Calculated properties

## Ni2In-type FeNiGe (11-20), d_slab = 8.0 Å
GGA-PBEsol results
remark: not the ground state
work function: 4.9 eV

## HfW2TiO8 (No. 44), neutral Hf antisite on the W site (Hf_W) (site 1 of 2), supercell of 36 atoms
r2SCAN meta-GGA results
mean outward shift of the defect site's first shell of neighbours: 0.095 Å
largest shift of a host atom: 0.212 Å